When a vacuum-separated ZrO2 (001) slab containing 6 cation layers and constructed from the monoclinic structure (space group P21/c) (Mg-doped on Zr sites in a 2×1 cell, 1 Mg and 1 O vacancy per 54 Å² cell, bare, dopants in the outermost cation layer) is calculated with LDA on r2SCAN+rVV10 geometries (remark: not checked against measurements), the energy of solution of Mg from B1 MgO, releasing monoclinic ZrO2 is 0.054 eV per Mg and the change in vacuum-level discontinuity on dopant incorporation (surface near the dopants minus remote surface) is -0.53 eV.